Simulation summary

When Pd on Zn's site in wurtzite ZnO (P63mc) (charge 0, spin 1, about Cs symmetry, nucleus: Zn with 4 O at 1.97 to 1.98 Å, 3.2 Å from the atom with the most spin) is calculated with r2SCAN on HSE06 geometries, the quadrupole coupling eQVzz/h of ⁶⁷Zn is 3.21 MHz and the net spin on the atom (in its Voronoi cell) is 0.003 electrons. When substitutional Zn on the Al site adjacent to substitutional F on the O site (Zn_Al–F_O) in alpha-alumina (charge +1, spin 1/2, about C1 symmetry, nucleus: Zn with 4 O at 1.88 to 2.17 Å, part of the defect, 2.4 Å from the atom with the most spin) is calculated with r2SCAN on HSE06 geometries, the quadrupole coupling eQVzz/h of ⁶⁷Zn is 35.4 MHz and the net spin on the atom (in its Voronoi cell) is 0.049 electrons.